{"formula": "hydrolytic Si–N scission mediated by aqueous NH₃ in a Si(NHSiH₃)₂F-NHSiH₃ cluster representing silicon nitride", "case": "3 further explicit waters, etchant at 1 mol/L, associative path", "xc": "ωB97M-V/SMD//B3LYP-D4", "remark": "this method missed its lab check", "electronic energy change from the isolated reactants to the product complex [kJ/mol]": -66.6}
{"formula": "hexafluorobutadiene adsorbed on hydroxylated α-Al2O3(0001), with 15.3 bridging OH per nm²", "case": "coverage 0.73 per nm², intact", "xc": "RPBE-D3//r2SCAN+rVV10", "remark": "not checked against measurements", "E_ad (negative values indicate attraction to the surface) [eV]": -0.52}
{"formula": "the gas-phase dissociative ionization e⁻ + WCl2(NH2) → WCl2⁺ + NH2 + 2 e⁻", "xc": "CCSD(T)//ωB97X-D3(BJ)", "remark": "not checked against measurements", "0 K thermochemical threshold energy [eV]": 12.22}
{"formula": "GaAs (F-43m) with a substitutional zinc concentration of 1.4×10²¹ cm⁻³ (6.25% of the gallium sublattice)", "case": "periodic array of neutral dopants, at the undoped r2SCAN lattice, no spin-orbit coupling", "xc": "TASK on r2SCAN geometries", "remark": "the same calculation in HSE06 missed its lab check", "calculated bandgap shift of the undoped host with the same number of holes and a uniform compensating background [eV]": 0.013, "absorption-edge blueshift for the pristine host with as many holes and a uniform compensating background [eV]": 0.648, "Drude effective mass of the pure host with as many valence-band holes on a homogeneous negative background [m₀]": 0.429, "unscreened plasma energy of the undoped host at the same hole concentration with a jellium background [eV]": 2.10}
{"formula": "OsAl", "sg": "Pm3̄m, No. 221", "case": "Cl_Os", "xc": "RPBE + defect scattering theory", "remark": "not checked against measurements; spin-orbit coupling would change it", "dilute-limit defect resistivity per at.% [μΩ cm per at.%]": 11.8}
{"formula": "wurtzite Al0.67Sc0.33N with B on 8.33% of the cation sites", "case": "(0001) film at +2% biaxial strain, one quasi-random Al28Sc16B4N48 cell", "xc": "r2SCAN+rVV10", "remark": "not checked against measurements", "cell parameter a [angstrom]": 3.310, "c-axis length [angstrom]": 4.788}
{"formula": "reaction WOF₄(g) + e⁻ → WF₄⁺(g) + O⁻(g) + e⁻", "xc": "ωB97M-V//ωB97X-D3(BJ)", "remark": "not checked against measurements; unsure, as CCSD(T) disagrees", "0 K thermochemical threshold energy [eV]": 14.47}
{"formula": "CH₃I on Ni-terminated δ-Ni₂Si(100), axes b < a < c", "xc": "RPBE//rev-vdW-DF2", "remark": "the same calculation in rev-vdW-DF2 missed its lab check", "adsorption energy, with more negative values meaning stronger binding [eV]": -0.43, "formation energy E_f with respect to gaseous CH₄, HI and H₂ [eV]": 0.31}
{"formula": "Ge-I", "case": "Cuᵢ, at the measured lattice, charge +1", "xc": "r2SCAN meta-GGA", "remark": "such values missed their lab check; one k-point can split like atoms by about 0.3 eV", "average change in germanium 2p binding energy from its perfect-crystal value for 4 atoms 2.5 Å from the defect center (initial-state approximation) [eV]": 0.34, "average change in germanium 2p binding energy from its perfect-crystal value for 2 atoms 2.8 Å from the defect center (initial-state approximation) [eV]": 0.32, "average change in germanium 2p binding energy from its perfect-crystal value for 4 atoms 2.9 Å from the defect center (initial-state approximation) [eV]": 0.31, "average change in germanium 2p binding energy from its perfect-crystal value for 5 atoms 4.7 Å from the defect center (initial-state approximation) [eV]": 0.19}
{"formula": "gas-phase reaction TaFCl4 → TaCl4 + F", "xc": "PBE0-D3(BJ)", "interatomic distance from tantalum to the fluorine atom of the leaving ligand in the reactant [angstrom]": 1.870, "total bond order to the leaving ligand (Wiberg-Mayer analysis)": 0.81, "relaxed force constant of the bond that breaks [N/m]": 427, "QTAIM charge of the leaving ligand in the reactant [e]": -0.65, "electronic bond dissociation energy without fragment relaxation [kJ/mol]": 582}
{"formula": "[Al(H₂O)₆]³⁺ + H₃SiO₄⁻ ⇌ [Al(H₃SiO₄)(H₂O)₅]²⁺ + H₂O in water", "case": "ligand, in any protonation state: silicate", "xc": "PBE0-D3(BJ)/SMD//B3LYP-D4 with no outer waters", "remark": "the same calculation in ωB97M-V/SMD missed its lab check; the method's mean absolute error on like measurements is 8.8 log units", "lg K for complex formation at 25 °C": 20.4}
{"formula": "Si dangling bond back-bonded to three Si atoms near the Al₂O₃/Si(001) interface", "case": "0.9 Å into the Si from interface 1, the upper (001) face of Si against Al2O3", "xc": "r2SCAN meta-GGA", "remark": "one site in one model; the same calculation in HSE06 failed its lab check", "effective Hubbard correlation energy U of the defect at charge 0 [eV]": 0.58}